Simulation summary

Formula & System & Method & Remark & Result \\
\hline
an interstitial O2 molecule in amorphous In-Zn oxide (In:Zn = 1:1) & at a site beside a void where it rests at charge 0 as a triplet O2 molecule, with O bonded to Zn at 2.39 Å, and O bonded to Zn at 2.46 Å & HSE06 (relaxed in HSE06) & a learned potential made the glass; not checked against measurements, and a related check on crystals missed; one site in one model; includes a lasting rearrangement of the glass & effective U of the defect 0.29 eV \\
H_i point defect near the interface of a-Al₂O₃ on a-InGa₃Zn₂O₈ & distance to interface 1 = 0.6 Å, in a-Al₂O₃, CN(O) = 1 at q = +1, CN(O) = 2 at q = -1 & HSE06 & one site in one model; the H stays a proton, with its electrons on the stack's own atoms; this method missed its lab check & effective electron correlation energy, U_eff, of the defect in charge state 0 -3.20 eV \\
nitrogen substituting for oxygen in amorphous indium gallium zinc oxide (In:Ga:Zn = 3:1:2) & where the removed O had bonds to Ga (1.85 Å), Zn (2.02 and 2.05 Å) and In (2.11 Å) & DD-PBE0 & a learned potential made the glass; not checked against measurements, and a related check on crystals missed; a single hole may be bound too weakly; one site in one model; includes a lasting rearrangement of the glass & effective U of the defect -0.60 eV \\
amorphous Ga-Zn-O (Ga:Zn = 1:5) containing one interstitial O₂ molecule & at a site beside a void where it rests at charge 0 as a triplet O2 molecule, with O bonded to Zn at 2.29 Å, and O bonded to Zn at 2.44 Å & HSE06 & a learned potential made the glass; not checked against measurements, and a related check on crystals missed; one site in one model; includes a lasting rearrangement of the glass & effective U of the defect 0.16 eV \\
near-interface V_O in a SiO₂/Si₃N₄ stack & 2.7 Å deep in the a-SiO₂ layer measured from interface 1, bonded to 2 Si & r2SCAN & one site in one model; the same calculation in HSE06 missed its lab check & effective electron correlation energy, U_eff, of the defect in charge state +1 0.32 eV; effective electron correlation energy, U_eff, of the defect in charge state 0 2.56 eV \\
self-trapped holes (a peroxide at charge +2) in amorphous In-Zn oxide (In:Zn = 1:2) & on atoms within a few Å of an O site at the top of the valence band, originally bonded to Zn at 1.87 Å, Zn at 1.90 Å, Zn at 1.92 Å & HISS & a learned potential made the glass; not checked against measurements, and a related check on crystals missed; a single hole may be bound too weakly; one site in one model & effective U of the defect -0.98 eV \\
N on O's site in amorphous InGaZnO4 of low density (4.75 g/cm³) & at an O site originally bonded to Ga at 1.82 Å, In at 2.07 Å, In at 2.17 Å & r2SCAN & a learned potential made the glass; not checked against measurements, and a related check on crystals missed; a single hole may be bound too weakly; one site in one model & effective U of the defect 1.34 eV \\
amorphous In-Zn-O (In:Zn = 5:1) containing one interstitial O₂ molecule & site: beside a void, form at q = 0: triplet O₂, metal bonds: none on either O & r2SCAN & a learned potential made the glass; not checked against measurements, and a related check on crystals missed; one site in one model; includes a lasting rearrangement of the glass & effective U of the defect 0.22 eV \\
nitrogen substituting for oxygen in amorphous indium gallium zinc oxide (In:Ga:Zn = 1:2:1) & parent site O, CN = 3: Ga (1.85 Å), Zn (1.94 Å), In (2.27 Å) & HISS & a learned potential made the glass; not checked against measurements, and a related check on crystals missed; a single hole may be bound too weakly; one site in one model & effective U of the defect 1.47 eV \\
O vacancy near the interfaces of HfO₂ over SiO₂ on Si(001) & interface 2: first SiO₂/HfO₂ interface, depth in amorphous HfO₂: 1.1 Å, nearest neighbors of site: 3 Hf & HISS & one site in one model; not converged with the cell's size; a lower structure may be missing; the same calculation in HSE06 missed its lab check & effective electron correlation energy, U_eff, of the defect in charge state +1 -0.02 eV \\
interstitial oxygen in amorphous indium gallium zinc oxide (In:Ga:Zn = 2:1:3) & at a site where it rests at charge 0 as a peroxide ion, with O bonded to In at 2.16 Å, In at 2.25 Å, In at 2.29 Å, and O bonded to Zn at 2.07 Å, Zn at 2.10 Å & DD-PBE0 & a learned potential made the glass; not checked against measurements, and a related check on crystals missed; a single hole may be bound too weakly; one site in one model; includes a lasting rearrangement of the glass; a lower form of another sort isn't counted & effective U of the defect -0.94 eV \\
an interstitial O2 molecule in amorphous In-Ga-Zn oxide (In:Ga:Zn = 1:4:1) & at a site beside a void where it rests at charge 0 as a triplet O2 molecule, with O bonded to Zn at 2.44 Å, and O bonded to no metal & HISS & a learned potential made the glass; not checked against measurements, and a related check on crystals missed; one site in one model & effective U of the defect -0.66 eV \\